## MnPdP (P4/nmm), (100) slab, 9.1-Å-thick slab
hybrid DFT (HSE06) results
density of states within about 0.2 eV of the Fermi level: 0.189 states/eV per atom
spin polarisation near the Fermi level: 20.69 %
largest spin moment on one atom: 4.055 μB

## BaAu2 (I4_1/amd)
hybrid DFT (HSE06) results
density of states within about 0.2 eV of the Fermi level: 0.326 states/eV per atom

## beta-USi2 (P6/mmm), (11-20) slab, 4.0-Å-thick slab
DFT (PBEsol) results
density of states within about 0.2 eV of the Fermi level: 2.072 states/eV per atom
spin polarisation near the Fermi level: 80.25 %
largest spin moment on one atom: 1.750 μB

## LaRhPdSbAs (P4/nmm), (100) surface, 4.5 Å film
DFT (r2SCAN) results
density of states within about 0.2 eV of the Fermi level: 0.476 states/eV per atom

## Sr2Ga3 (Fdd2), (100) surface, 10.4 Å film
DFT (r2SCAN) results
density of states within about 0.2 eV of the Fermi level: 0.405 states/eV per atom

## TiNbMo2N4 (P-6m2)
HISS results
density of states within about 0.2 eV of the Fermi level: 0.290 states/eV per atom

## Y3Pd2Sn3 (P-62m), (10-10) slab, 6.5-Å-thick slab
hybrid DFT (HSE06) results
remark: doubtful
density of states within about 0.2 eV of the Fermi level: 0.652 states/eV per atom

## Mn6Co5Pt (Immm), (001) surface, 18.2 Å film
DFT (PBEsol) results
density of states within about 0.2 eV of the Fermi level: 0.951 states/eV per atom
spin polarisation near the Fermi level: 53.17 %
largest spin moment on one atom: 3.438 μB

## Au2GeBi2 (P-1)
HSE12s results
density of states within about 0.2 eV of the Fermi level: 0.367 states/eV per atom

## Fe2PtNi (I4/mmm), (100) slab, 3.6-Å-thick slab
PBEsol+SOC results
density of states within about 0.2 eV of the Fermi level: 1.109 states/eV per atom
largest spin moment on one atom: 3.032 μB
largest orbital moment on one atom, in size: 0.103 μB

## Sc2N (P6_3mc), (11-20) slab, 9.6-Å-thick slab
DFT (r2SCAN) results
density of states within about 0.2 eV of the Fermi level: 0.916 states/eV per atom

## Hf2TiN (Immm), (010) slab, 8.1-Å-thick slab
vdW-DF2 results
density of states within about 0.2 eV of the Fermi level: 0.840 states/eV per atom